First-principles data

| formula | symmetry | system | functional | calculated band gap [eV] |
|---|---|---|---|---|
| MoWO6 | Amm2 | - | HSE06 hybrid DFT | 1.16 |
| AlGa2In2P5(0 1 0) surface | Imm2 | 4.0 Å thin film | HSE06 hybrid DFT | 2.49 |